{"formula": "Si3N4", "case": "lattice Si atom given an initial recoil energy, structure: β-Si3N4, coordination: 4 N, cell: 182 atoms, temperature: 0 K, knock-on direction: approx. 3° off one of its bond axes heading away from that neighbor, angle from direction to a bonded neighbor: 68°, angle to c axis: 87°, impact parameter: 1.4 Å to N 4.8 Å ahead, recoil energy: 39.1 eV, one trajectory", "xc": "HSE06 on r²SCAN geometries", "remark": "not checked against measurements", "E_stored (relaxed defect configuration) [eV]": 17.64}